{"formula": "ordered RbMg₀.₅Cd₀.₅F₃", "sg": "P4/mmm", "case": "point defect Cl_F (next to 2 Cd), 1/18 substitution", "xc": "r2SCAN+D3(BJ)-ATM", "ΔE_sub [eV]": 2.57}
{"formula": "cadmium germanium phosphide chalcopyrite", "case": "point defect Au_Ge, 1/10 substitution", "xc": "hybrid DFT (HSE06)", "remark": "doubtful: it includes the strain energy of another functional's geometry", "ΔE_sub [eV]": 2.80}
{"formula": "C1 V2", "sg": "P3̄m1", "case": "point defect P_C, 1/9 substitution", "xc": "optPBE-vdW", "remark": "doubtful: it includes the strain energy of another functional's geometry", "ΔE_sub [eV]": 1.80}
{"formula": "laitakarite (Bi4Se3)", "sg": "R-3m", "case": "P substituting for Bi (3-fold site), 1 in 16", "xc": "hybrid DFT (HSE06)", "remark": "doubtful: it includes the strain energy of another functional's geometry", "ΔE_sub [eV]": 0.39}
{"formula": "Al4 Co3 Pt1", "sg": "P4/mmm", "case": "point defect Ge_Al, 1/16 substitution", "xc": "hybrid DFT (HSE06)", "ΔE_sub [eV]": 1.44}
{"formula": "Nb1 Ni1 V1", "sg": "Amm2", "case": "point defect Ta_V (site 1 of 3), 1/12 substitution", "xc": "DFT (r2SCAN)", "ΔE_sub [eV]": 0.68}
{"formula": "In7PAsSb5", "sg": "P1", "case": "Se substituting for Sb (site 4 of 5), 1 in 10", "xc": "SOGGA", "remark": "doubtful: it includes the strain energy of another functional's geometry", "ΔE_sub [eV]": -0.36}
{"formula": "Ge1 N1 Ta3", "sg": "Cmcm", "case": "point defect As_Ge, 1/6 substitution", "xc": "r2SCAN+SOC", "ΔE_sub [eV]": 0.14}